DFT results

compound; symmetry; system; method; remark; result
bare Rh(111) surface; -; ordered monolayer of the carboxylic acid C12H24O3 (R-COOH → RCOO* + ½ H2, R = 11-hydroxyundecyl), 4.02 × 10¹⁴ molecules/cm², 1 per cell; BEEF-vdW on rev-vdW-DF2 geometries; "this kind of calculation missed its lab check; such changes were mostly too negative"; work function difference (coated minus uncoated) -1.72 eV
a-HfO2/1L-WSe2 heterostructure; -; "W atom (bonded to 5 Se at 2.49 to 2.54 Å and 1 W at 3.09 Å; 2.5 Å from the defect's centre; 3.1 Å into the monolayer WSe2 from the other interface) at a Se vacancy (charge -1; spin moment 1 μB; 1.6 Å into the monolayer WSe2 from the interface) in a stack"; PBEsol ΔSCF on HSE06+D3(BJ) geometries; "atoms' shifts narrowly missed their lab check; one small model of the interface; the mean of any spin-split line"; XPS binding-energy shift of W 4f from the same atom's defect-free value -0.66 eV
wurtzite GaN; P63mc; Al on Ga's site next to Mn on Ga's site, charge -1, spin 5/2, about C1 symmetry, nucleus: Ga with 4 N at 1.90 to 1.96 Å, 3.2 Å from the atom with the most spin, mean of 2 alike; HSE06 hybrid DFT; -; "CQ(⁶⁹Ga) -13.0 MHz; EFG asymmetry parameter η 0.25; net spin within the atom's Voronoi cell 0.010 electrons; s-orbital spin population in the atom's PAW sphere 0.002 electrons; p-projected spin magnetization within the atom's PAW sphere 0.003 electrons; integrated d spin density inside the atomic PAW sphere 0.003 electrons"
O out-diffusion at the Ni/Si-terminated NiSi(010) surface; -; axis setting b < a < c, 1.7 O atoms nm⁻², from the most stable site in the 2.15–4.3 Å depth window to that in the 0–2.15 Å window; RPBE + harmonic transition-state theory on rescaled rev-vdW-DF2 geometries and vibrations; "not checked against measurements; metastable, as a structure with a displaced host atom lies lower; rough, as the saddle is mainly a motion of other atoms; the saddle leads to a state with a displaced host atom"; "decadic logarithm of the 200 °C rate coefficient in s⁻¹ 11.8; decadic logarithm of the 300 °C rate coefficient in s⁻¹ 12.0; decadic logarithm of the 400 °C rate coefficient in s⁻¹ 12.1"
tetragonal Ti2CN; I4_1/amd, no. 141; vacancy-mediated migration of Mg, atomically ordered alloy, impurity substituting for titanium and paired with a vacant titanium site; RPBE on r2SCAN geometries; "not checked against measurements; activation energies built on it missed their lab check"; "migration barrier in all three dimensions 4.07 eV; highest saddle-point energy for solute jumps, relative to the most stable solute–vacancy pair 3.14 eV"
α-cristobalite SiO2(101) surface with 4.9 single silanol groups per nm²; -; "band of the Si-O stretch of OH bonded to Si (mixed with the bend of OH bonded to Si; motion of the slab's own bonds; the higher in wavenumber of 2 such; one mode per cell) at the reacting site after the step O-HfCl2(OH)* + H2O → O-HfCl(OH)2* + HCl (earlier: HfCl4 binds at O-H and loses Cl as HCl, then H2O replaces the grafted group's Cl with OH, releasing HCl), computational cell 1.6 nm² in area"; rev-vdW-DF2; "such values missed their lab check in r2SCAN+rVV10; the product may have lower forms"; wave number (harmonic) 984 1/cm
beta-ZrF4 (100); -; ligand transfer F* + TiBr4 → Br* + TiFBr3, which hands Br to a top Zr atom (originally bonded to 6 F), periodic surface cell, 1.54 nm² in area; r2SCAN+rVV10; -; "zero-point vibrational energy correction to the adsorption energy before reaction 0.04 eV; zero-point vibrational energy correction to the overall reaction energy, separated reactants to separated products 0.00 eV"
(Ga, Ta) co-doped CaTiO3 perovskite (1 Ga and 1 Ta on Ti sites per 8 f.u.); -; stress-free P1 cell, most stable ordering found, pseudocubic frame with a ≤ b ≤ c; DFT-LDA; "the same calculation in r2SCAN+rVV10 missed its lab check; the cell is polar, so this may be a frozen ferroelectric's response"; "soft-mode frequency ωs in the a direction 58 1/cm; soft-mode frequency along the b axis 84 1/cm; soft-mode frequency ωs in the c direction 58 1/cm; Δε_soft/ε_ion along a 0.49; relative contribution of the soft mode to the lattice dielectric constant along b 0.41; fraction of the c-axis ionic permittivity due to the soft mode 0.28"
Zr solute at the bcc Mo Σ5 (001) twist grain boundary; -; solute coverage of one atom per 0.99 nm²; r2SCAN meta-GGA; only its sign was checked against measurements; "Rice-Wang embrittlement energy per solute atom, signed negative for embrittlers and positive for cohesion enhancers, solute at its lowest-energy site on either fracture surface -0.58 eV; segregation-induced change in ideal work of fracture per unit area, solute at its most stable site on either fracture surface -0.09 J/m²"
monoclinic YAl3N4; Cm, no. 8; Au at the Al position, ordered compound, not a random alloy, Wyckoff site 2a, 4 × N at d_avg = 1.96 Å; DD-RSH-CAM; "spin-orbit coupling matters here, and is left out; less sure for a partly filled d or f shell"; "(3+/1-) defect level above the top of the valence band 1.29 eV; (3+/1-) defect level below the bottom of the conduction band 2.97 eV; (1-/2-) defect level above the top of the valence band 2.13 eV; (1-/2-) defect level below the bottom of the conduction band 2.13 eV"
rutile SnO2; P42/mnm; In on Sn's site next to Nb on Sn's site, charge +1, spin 1/2, about Cs symmetry, nucleus: In with 6 O at 2.09 to 2.28 Å, part of the defect, 2.28 Å from the atom with the most spin; PBEsol on HSE06 geometries; -; "NQCC of ¹¹⁵In 178 MHz; net spin within the atom's Voronoi cell -0.004 electrons"
reaction Ir(C2H4)2(Cp)* → Ir(cyclo[CCHCHCHCH])(C2H4)2* + H* on Ir(211) precovered with 7.7 NH per nm²; -; slab area 1.82 × 10⁻¹⁴ cm² per cell; optB88-vdW//rev-vdW-DF2; "the same calculation in rev-vdW-DF2 missed its lab check on clean surfaces' barriers; it binds differently on the clean surface"; ETS(covered) − ETS(clean), both relative to the gas phase 3.05 eV
Mn replacing Co at the coincidence heterointerface of CoSi(001) in the B20 structure and the Ti-terminated (111) face of TiN; -; 1 solute per 1.15 nm², 6:15 surface unit cell match, twist angle 0°, TiN strain 1.5% and -2.4%; r2SCAN meta-GGA; "not checked against measurements; an idealized interface, with no sites tried inside the TiN; r2SCAN probably overstates its magnetism; the host has moments that may be an artifact; the interface was relaxed in a higher electronic state"; lowest segregation energy, referenced to a substitutional site in bulk CoSi (negative values favour segregation) -0.77 eV
hydroxylated α-Al2O3(1-102), with 4.1 terminal OH and 4.1 bridging OH per nm², after adsorbing 4.9 HF per nm²; -; removal of one surface atom as H2O(g), 1.22 nm² cell; rev-vdW-DF2//r2SCAN+rVV10; "not checked against measurements; an upper bound; the starting surface has a lower form"; ΔE_rem (minimum over sites found, any ligands supplied by the surface) 0.70 eV
baddeleyite (ZrO2); -; Cl at the O position, O sublattice position coordinated by 3 Zr atoms, mean separation 2.09 Å, total spin magnetization 0 μB (charge state +3), 1 μB (charge state +2), metastable state of the +2 defect; DD-r2SCAN; "it has rearranged away from the named sites; the same atoms are lower as another defect; one charge is never the lowest (negative U); one vibration describes it poorly; the host also self-traps holes; from an extrapolated curve; such barriers missed their lab check, and real ones can be far lower"; ΔEb for h⁺ capture (Marcus), initial charge state +2 0.39 eV
cubic Ta; Im-3m, no. 229; tantalum interstitial at an edge dislocation with Burgers vector b = 1/2⟨111⟩, Burgers vector b = 1/2⟨111⟩, ξ = ⟨112⟩, glide on (110), linear defect density of 1 per 8.0 Å; r2SCAN on PBEsol geometries; "this method missed its lab check; may not be converged with the cell's size"; segregation energy to the dislocation, sign chosen so that positive means attraction 4.05 eV
Si(SiH3)2(OH)-H cluster (silicon model) with its Si-H bond oxidized by H2O2 and HCl in aqueous solution; -; 3 additional explicit water molecules, 1 M preassociated etchant, stepwise oxidation; LC-ωPBE-D3(BJ)/SMD//B3LYP-D4; "this method missed its lab check; the change with temperature is unreliable"; log10 of the Eyring rate constant per bond (s⁻¹) at 80 °C and 1 M preassociated etchant -6.1
cubic Y2O3; -; yttrium–oxygen divacancy, charge -2, spin 1/2, on the Y site with 6 O at a mean 2.28 Å, about C1 symmetry, nucleus: O with 4 Y at 2.22 to 2.34 Å, 4.29 Å from the atom with the most spin; HSE06 hybrid DFT; -; "smallest-magnitude principal value of the ¹⁷O hyperfine tensor -8.18 MHz; ¹⁷O HFC principal value Aii (second largest in magnitude) -8.57 MHz; principal component of A(¹⁷O) with the largest absolute value -15.8 MHz; core contribution to the ¹⁷O Fermi contact term 1.68 MHz"
V_O defect in amorphous In-Nb oxide, In/Nb = 5/1; -; site mean; HSE06 (relaxed in HSE06) + transition-state theory with r2SCAN prefactors; "a learned potential made the glass; not checked against measurements; leaves out hops that are too fast for the theory, which lowers the mean"; "lg(k/s⁻¹) of lowest-barrier vacancy hopping at 100 °C in charge state +2 5.0; lg(k/s⁻¹) of lowest-barrier vacancy hopping at 250 °C in charge state +2 6.8; lg(k/s⁻¹) of lowest-barrier vacancy hopping at 400 °C in charge state +2 8.2"
individual Sr atom on a free-standing 1H-WS2 membrane with a defect cut from its upper face by removing one W and three S atoms bonded to it; -; adsorbed from above; r2SCAN+rVV10; this method missed its lab check; out-of-plane position relative to the sheet center plane 2.70 angstrom
HfO2; Pca21; In on Hf's site, charge +1, spin 1, about C1 symmetry, nucleus: O with 2 Hf at 2.12 to 2.18 Å, 1 In at 2.33 Å and 1 O at 2.42 Å, with the most spin; DD-PBE0 on HSE06 geometries; "a lower, rearranged state exists; the electron may be partly the host's own"; "isotropic ¹⁷O HFCC -21.4 MHz; ¹⁷O anisotropic hfi parameter (A∥ − a)/2 -53.5 MHz; oxygen-17 quadrupole coupling constant (QCC) -11.6 MHz; net spin within the atom's Voronoi cell 0.699 electrons"
the aqueous equilibrium [B(C2H3O2)(OH)2] + C2H4O2 ⇌ [B(C2H3O2)2(OH)(H2O)]; -; ligand, in any protonation state: acetate; PBE0-D3(BJ)/SMD//B3LYP-D4 with no outer waters; not checked against measurements, and ωB97M-V/SMD's mean absolute error on binding constants is 9.3 log units; log10 equilibrium constant (25 °C) -7.1
La2O3(0001) (hexagonal, hydroxylated, 10.0 OH/nm²); -; "I atom (in H2ISi; bonded to Si) of reacted SiH2I2 (split into H2ISi (on O) and I (on La)), adsorbate coverage of 0.83 per nm²"; r2SCAN ΔSCF on r2SCAN+rVV10 geometries; "its lab check passed, but had no case like this; one of several forms of this termination; the surface is metastable, as it has a lower form; other products may be lower; a little less sure, as it converged slowly"; I 3d5/2 BE (vs. E_vac of the adsorbate-free surface, one-point calibration to experiment) 623.87 eV
amorphous In-Ga-Zn oxide (In:Ga:Zn = 5:1:6); -; "O atom (bonded to 2 In and 1 Zn; 3.21 Å from the defect) at an O vacancy (charge 0; the missing O was bonded to 4 Zn; nearest metals Zn at 1.5 Å, Zn at 1.6 Å, Zn at 1.7 Å, Zn at 2.9 Å and Zn at 3.2 Å)"; HSE06 on r2SCAN geometries; "such values missed their lab check; a learned potential made the glass"; ¹⁷O C_Q 4.58 MHz
amorphous indium gallium zinc oxide (In:Ga:Zn = 1:2:1 in atomic ratio) with interstitial fluorine; -; site where it relaxes to a fluoride ion in the -1 charge state, F coordinated to Ga (1.87 Å) and In (2.18 Å), Fermi level at the CBM, relative to ½F2; HSE06 (relaxed in HSE06); "a learned potential made the glass; not checked against measurements; one site in one model; may include the glass's own relaxation; includes a lasting rearrangement of the glass"; formation energy of the defect in the -1 charge state -3.99 eV
amorphous In-Ga-Zn oxide (In:Ga:Zn = 1:4:1); -; "H atom (neighbours Ga at 1.57 Å (which has 3 O), Zn at 2.23 Å (2 O); nearest O at 2.60 and 2.63 Å) at an O vacancy holding one H (charge -1; as H on metal; the missing O was bonded to 2 Ga and 1 Zn; nearest metals Zn at 1.6 Å, Ga at 1.7 Å, Ga at 1.9 Å, Ga at 3.2 Å and Ga at 3.2 Å)"; r2SCAN meta-GGA; "such values missed their lab check, which had only other elements; a learned potential made the glass; metals trap two of the electrons, and in HSE06 such forms are almost never as stable as charge +1"; "²H quadrupole coupling constant C_Q 0.071 MHz; EFG asymmetry parameter η 0.08"
regular Hf atom (as a self-trapping site) near the interface of HfO2/SiO2 on Si(001); -; 2.8 Å into amorphous HfO2 from interface 3 (the second SiO2/HfO2 interface), site bonded to 5 O; TASK; "one site in one model; shallow levels aren't counted"; stable defect charge state q from VBM to CBM of Si 0.00 e
zinc-blende GaAs; F-43m, no. 216; defect pair of S at the As position and Mg at the Ga position, charge 0, atom: S with 3 Ga at 2.45 Å and 1 Mg at 2.49 Å, part of the defect; PBEsol ΔSCF on r2SCAN geometries; "such values missed their lab check, which had only other elements; one k-point can split like atoms by about 0.3 eV"; S 2p core-level shift with respect to S_As in the +1 charge state -0.36 eV
one additional F atom incorporated in an amorphous W4N matrix; -; averaged over supercells, no ZPE correction; RPBE on rescaled r2SCAN geometries; "not checked against measurements; a most stable site has a host atom moved to another place, and a lower one may have been missed; an unconverged hop may be higher; the glass itself settled at a site, which makes this unsure; a cell of the glass isn't fully settled; the settled glass's own saddles weren't calculated, which makes the barrier unsure; for H in metallic glasses such barriers are mostly above the measured ones; a learned potential made the glass"; diffusion activation energy ED 2.35 eV
bare InAs(110) surface; -; Cl atom (bonded to In of the surface) of the adsorbed product of the step TiCl4 → TiCl3* + Cl*, adsorbate coverage of 0.64 per nm²; PBEsol ΔSCF on r2SCAN+rVV10 geometries; "not checked against measurements; the product may have lower forms"; Cl 2p3/2 XPS chemical shift referenced to the Cl atom bonded to Ti in the free TiCl4 molecule -3.63 eV
FE Hf0.5Zr0.5O2(111) (Pca2_1) between (111)-oriented rhodium plates with no voltage across them; -; 6 cation planes thick, ordered alloy, fcc Rh strained to fit the film, abrupt single-domain model, polarization counted from cubic fluorite, with 1/2 H added for each outermost cation at its top interface, polarized toward the top interface; LDA on r2SCAN+rVV10 geometries; not checked against measurements; ΔΦBn (top interface, vs. stoichiometric interface) 0.00 eV
β-Si3N4; P63/m; interstitial Rh, charge +2, spin 1/2, about Ci symmetry, nucleus: Si with 4 N at 1.70 to 1.78 Å, 2.84 Å from the atom with the most spin, mean of 2 alike; HSE06 hybrid DFT; -; "net spin within the atom's Voronoi cell -0.001 electrons; p-projected spin magnetization within the atom's PAW sphere -0.001 electrons"